Computed values

At the PET-OMat-S (machine-learned potential) level, Zn₂AgZr (No. 225) shows a GH of 39.27 GPa, an E_VRH of 104.4 GPa, an elastic stiffness constant C11 of 137.3 GPa, an elastic stiffness constant C12 of 84.11 GPa, an elastic stiffness constant C44 of 50.99 GPa and a ν (Hill average) of 0.329.